Computed values

We ran rev-vdW-DF2 on Ni(CH3NC(CH3)NCH2)* → Ni* + CH3NC(CH3)NCH2* on the Al-terminated Ni2Al3(10-11) surface (remark: the saddle has no imaginary mode on a rigid slab) and found that its d_TS(Ni-N), breaking bond is 3.17 Å, its net Bader charge of the adsorbate at the transition state is -3.26 e and its ΔZPE‡ (forward) is 0.00 eV.